Computed values

Ge2Sb2Te5 (Cm), neutral Ge interstitial, 36-atom cell, from the pure elements
functional: PET-OMat-S (machine-learned potential)
defect formation energy: -0.07 eV

CuPt-ordered Ga2PAs (R3m), neutral Ga-on-P antisite, 28-atom cell, from the pure elements
functional: SevenNet-l3i5 (machine-learned potential)
defect formation energy: 1.46 eV